Calculated properties

Crystal, Symmetry, Method, Result
NaAg3O2, Ibam, r2SCAN+rVV10, D_calc 6.75 g/cm3; energy above the lowest-energy combination of other phases -20 meV atom⁻¹; cohesion energy 3.29 eV atom⁻¹
NiMn2FeO6, R3, r²SCAN, E_form -1.70 eV atom⁻¹
AgTaSe2, P63/mmc, HSEsol, magnetic moment 0.00 μB per atom
LiZnPS4, I-4, HSE, calculated lowest direct bandgap 4.30 eV